{"compound": "Cl abstraction from SiCl2N(C(CH3)(NCH3))(CH3)* by the Si-terminated NiSi2(111) surface to give SiClN(C(CH3)(NCH3))(CH3)* and Cl*", "method": "rev-vdW-DF2", "remark": "this method missed its lab check", "ETS − EIS, with the adsorbed reactant as initial state [eV]": 0.27}
{"compound": "gaseous MoCp(OH)", "system": "name: (cyclopentadienyl)(hydroxo)molybdenum", "method": "r2SCAN-D4//ωB97X-D3(BJ)", "remark": "the singlet is spin-contaminated, so the true gap is probably about twice this", "electronic energy of the singlet state with respect to the triplet state [eV]": 0.25}
{"compound": "clean NiAl(110) surface", "system": "surface Ni atom (bonded to 6 Al and 3 Ni, and to W of the adsorbate; 0.3 Å below the adsorbate-free surface's top heavy atom) beside intact adsorbed WF6, coverage 1.08 per nm²", "method": "PBEsol ΔSCF on r2SCAN+rVV10 geometries", "remark": "its lab check passed, but had no case like this; partly dissociated, with a bond stretched by over 18%; may be in another magnetic state; at best metastable, as a reacted form is lower", "binding energy Eb of the nickel 2p3/2 level with respect to the Fermi energy after calibration to one experimental line [eV]": 853.14, "XPS chemical shift of Ni 2p3/2 from the substrate component [eV]": 0.26}
{"compound": "Ge dangling bond with two Ge and one Si back-bond near the SiO2/Si0.25Ge0.75(001) interface, the Si0.25Ge0.75 relaxed", "system": "0.5 Å into the Si0.25Ge0.75 from interface 2, total charge 0, reaction: Ge-H → bare Ge + H in a nearby bond", "method": "HISS", "remark": "one path at one site in one model; the same calculation in HSE06 missed its lab check", "Ea,fwd [eV]": 2.68}
{"compound": "Ta(NtBu)(NEt2)3 adsorbed on bare NiSi(010), in the setting Pnma, whose b is the shortest axis", "system": "coverage 0.44 per nm², intact", "method": "rev-vdW-DF2", "remark": "not checked against measurements; the thin slab distorts; the surface is metastable, as it has a lower form", "adsorbate binding energy Eb (more negative = stronger binding) [eV]": -1.80}
{"compound": "protonation of adsorbed acac by H2O* to form Hacac* and OH* on Co(0001)", "system": "Hacac: acetylacetone (enol), acac: acetylacetonate", "method": "harmonic transition-state theory on r2SCAN+rVV10//rev-vdW-DF2", "remark": "the same calculation in rev-vdW-DF2 missed its lab check on barriers", "log10(kf/s⁻¹) at 200 °C, per site at unit coverages": 6.2, "log10(kf/s⁻¹) at 300 °C, per site at unit coverages": 7.1, "log10(kf/s⁻¹) at 400 °C, per site at unit coverages": 7.8, "log10 of the site-normalized backward rate constant in s⁻¹ at unit coverages, 300 °C": 8.5}
{"compound": "gas-phase reaction BiCl2(OtBu) → BiCl2 + OtBu", "method": "ωB97M(2)//PBE0-D3(BJ)", "remark": "not checked against measurements", "bond dissociation energy at 298 K (as an enthalpy) [kJ/mol]": 264.9}
{"compound": "ZnO(10-10) (wurtzite, P6_3mc, clean surface)", "system": "etch step HCl(g) → Cl (on 1 Zn) + H (on 1 O) (HCl splitting its H-Cl bond, starting over Zn and O), 1.34 nm² cell", "method": "r2SCAN+rVV10", "computed band gap of the thin slab before the reaction step, including surface states [eV]": 1.23, "computed bandgap of the thin slab with surface states in the adsorbed-product configuration [eV]": 1.26}
{"compound": "ligand redistribution SiBr4(g) + AlH3(g) → SiHBr3(g) + AlH2Br(g)", "method": "PW6B95-D3(BJ)//ωB97X-D3(BJ)", "remark": "not checked against measurements", "enthalpy of reaction at 298 K [kJ/mol]": -81.8}
{"compound": "a-SiBCN (8 at.% H, Si28B24N54C8H10 supercell)", "system": "reaction Si-C + H2O → Si-OH + H-C of one molecule with one Si-C bond, at one 1.81 Å bond picked as typical, with the attacked Si bonded to 2 N and 2 C, and the leaving C to 2 B and 2 Si at angles of 81°, 104° and 132° to the bond", "method": "r2SCAN+rVV10", "remark": "the glass is a bond-switching model; this glass's gap and easiest reactions may be those of defects", "ΔE_ZPE (free gas + empty glass → pre-reactive complex) [eV]": 0.08}
{"compound": "amorphous In-Ga-Zn oxide (In:Ga:Zn = 2:3:1)", "system": "Ga atom (neighbours O at 1.83, 1.83, 1.84 and 1.86 Å; nearest metal Ga at 2.84 Å; 4.58 Å from the defect) at an O vacancy (charge +1; the missing O was bonded to 1 In and 2 Ga; nearest metals Ga at 1.8 Å, In at 1.9 Å, Ga at 2.8 Å, Ga at 3.2 Å and Ga at 3.6 Å)", "method": "DFT-r2SCAN", "remark": "not checked against measurements; a learned potential made the glass; this method's Ga and In couplings were 30 to 70% too small in two measured radicals; the isotropic part lacks core polarization; this form is never the stable one in HSE06", "Fermi contact term of the ⁶⁹Ga nucleus [MHz]": 29.9, "smallest-magnitude principal value of the ⁶⁹Ga hyperfine tensor [MHz]": 28.1, "⁶⁹Ga hyperfine principal value (intermediate in magnitude) [MHz]": 28.7, "largest-magnitude principal value of the ⁶⁹Ga hyperfine tensor [MHz]": 32.9}
{"compound": "the gas-phase dissociative ionization e⁻ + TeO2Br → TeO2⁺ + Br + 2 e⁻", "method": "ωB97M-V//ωB97X-D3(BJ)", "remark": "not checked against measurements", "thermochemical reaction threshold ΔE(0 K) [eV]": 11.38}
{"compound": "MoSi2(10-11) surface reaction SiBrCl* → SiBr* + Cl* (hexagonal crystal structure, Si-terminated slab)", "method": "harmonic transition-state theory on optB88-vdW//rev-vdW-DF2", "remark": "the same calculation in rev-vdW-DF2 missed its lab check on barriers", "lg(k_fwd/s⁻¹) at 200 °C": 8.6, "lg(k_fwd/s⁻¹) at 300 °C": 9.2, "lg(k_fwd/s⁻¹) at 400 °C": 9.7, "log10 of the site-normalized backward rate constant in s⁻¹ at unit coverages, 300 °C": 6.1}
{"compound": "gaseous CaBr2⁻", "system": "doublet, anion of: calcium dibromide", "method": "ωB97X-D3(BJ)", "zero-point vibrational energy (ZPVE) [eV]": 0.034}
{"compound": "the reaction SiO* → O* + Si* on Al/Rh-terminated RhAl(110)", "method": "harmonic transition-state theory on rev-vdW-DF2", "remark": "this method missed its lab check on barriers", "lg(k_fwd/s⁻¹) at 200 °C": 5.9, "lg(k_fwd/s⁻¹) at 300 °C": 7.1, "lg(k_fwd/s⁻¹) at 400 °C": 8.0, "log10 of the site-normalized backward rate constant in s⁻¹ at unit coverages, 300 °C": 10.8, "log10 of the reactive uptake coefficient per gas-surface collision at T = 300 °C": 0.0}
{"compound": "amorphous Ga-Zn oxide (Ga:Zn = 1:2)", "system": "O atom (bonded to 2 Ga and 2 Zn; 3.05 Å from the defect) at interstitial H (charge -1; as a hydroxyl; nearest metals Ga at 2.3 Å, Zn at 2.4 Å, Ga at 2.7 Å, Ga at 2.8 Å and Zn at 2.9 Å)", "method": "DFT-r2SCAN", "remark": "not checked against measurements; a learned potential made the glass; metals trap two of the electrons, and in HSE06 such forms are almost never as stable as charge +1; without the cell's charged background, about 0.2 eV higher per unit of positive charge; with the core hole its sign may differ", "O 1s binding energy shift without final-state effects, relative to the O average in the defect-free film [eV]": 0.12, "O 1s BE shift (initial state only, same atom, defective minus pristine) [eV]": 0.10}
{"compound": "orthorhombic titanium disilicide", "space_group": "Cmcm, #63", "system": "migration of the O interstitial", "method": "DFT-r2SCAN", "remark": "not checked against measurements; reaching this path from the most stable site may cost more", "activation energy for migration in the (010) plane neglecting zero-point energy [eV]": 0.76, "(010) in-plane migration barrier with zero-point correction [eV]": 0.73}
{"compound": "gaseous RuCpMe(CO)2", "method": "ωB97M-V//PBE0-D3(BJ)", "spin multiplicity of the lowest-energy spin state": 1}
{"compound": "short-circuited VN(111)/HfO2(111)/VN(111) capacitor with a ferroelectric Pca2_1 film and N-terminated electrodes", "system": "6 cation planes thick, rock-salt VN strained to fit the film, abrupt single-domain model, polarization counted from cubic fluorite", "method": "r2SCAN+rVV10", "remark": "not checked against measurements; the electrode is strained by up to 7.3%; an electrode reconstructed; sensitive to the k-mesh; sensitive to spin", "D at the film center [μC/cm²]": 34.9}
{"compound": "Ca-substituted polar orthorhombic HfO2 with Ca on 3.12% of cation sites and 1.56% of the O sites vacant to compensate it", "system": "clamped to the polar phase's (111) plane at 0% biaxial strain, in its own lowest orientation, one quasi-random Hf31CaO63 cell", "method": "r2SCAN+rVV10", "CN_eff(Ca)": 5.9, "d_mean(Ca), bond length [Å]": 2.293, "CN_eff(Hf)": 6.7, "d_mean(Hf), bond length [Å]": 2.128, "CN_eff(O)": 3.4, "d_mean(O), bond length [Å]": 2.130}
{"compound": "a-Si3N4 slab terminated by NH2 (4.3 nm⁻²) and NH (4.3 nm⁻²)", "system": "WF6 adsorbed on a full inhibitor layer of acetylacetone (enol) (bound by Hacac + NH2* → C5H7O2* + NH3; 3.4 per nm²), less one molecule per cell,, 1.16 nm² cell", "method": "transition-state theory on optB88-vdW//r2SCAN+rVV10", "remark": "not checked against measurements; one patch of a glass that a learned potential made; the slab has a lower form; with estimated vibrations", "Arrhenius activation energy for molecular desorption (400 °C) [eV]": 0.46, "base-10 logarithm of the rate constant for desorption of the intact molecule in s⁻¹ at 250 °C": 11.0, "base-10 logarithm of the rate constant for desorption of the intact molecule in s⁻¹ at 400 °C": 12.1, "base-10 logarithm of the rate constant for desorption of the intact molecule in s⁻¹ at 550 °C": 12.7}
{"compound": "trivalent silicon center (nearest neighbors: two Si, one O) near the interface in HfO2/Si(001) with an interfacial layer of nitrided SiO2", "system": "0.4 Å into the Si from interface 1, the upper (001) face of Si against SiO2, total charge 0, reaction: Si• + H2 → Si-H + H", "method": "RPBE", "remark": "one path at one site in one model; the released atom ends up bonded, not free; the same calculation in HSE06 missed its lab check", "EIS − E(DB⁰) − E(H2, gas) [eV]": 0.30, "apparent activation energy relative to the separated neutral dangling bond and gas-phase H2 [eV]": 1.25, "ΔE_rxn (separated reactants → separated products) [eV]": 1.14}
{"compound": "AlN(10-10), with one OH on each top Al and one H on each top N, after replacing 6.5 OH per nm² by Cl", "system": "0.93 nm² cell", "method": "r2SCAN+rVV10", "remark": "the starting surface has a lower form", "broken back-bond count per simulation cell": 0.0}
{"compound": "one Mo atom on free-standing monolayer 1H-TaS2 with two S vacancies, one in each face and as close as they can be", "method": "RPBE on rev-vdW-DF2 geometries", "remark": "the same calculation in r2SCAN+rVV10 missed its lab check", "maximum binding energy over all sites, relative to the free atom (positive = bound) [eV]": 4.50, "transition-state energy for penetration relative to the free atom [eV]": -1.99, "ΔE_min (ref. adatom on pristine sheet) [eV]": -0.66, "energy relative to an adatom on the pristine sheet at the transition state for passing through [eV]": 1.85}